First-principles data

Compound  Symmetry  Functional  Result
La₂AlVO₆  P2₁/c  r2SCAN+U  distance between the nearest aluminum and oxygen atoms 1.90 Å; distance between the nearest vanadium and oxygen atoms 1.98 Å; distance between the nearest lanthanum and oxygen atoms 2.40 Å
Cs₂KAlP₂  Ibam  r2SCAN+rVV10  distance between the nearest aluminum and phosphorus atoms 2.45 Å; distance between the nearest potassium and phosphorus atoms 3.18 Å; distance between the nearest cesium and phosphorus atoms 3.46 Å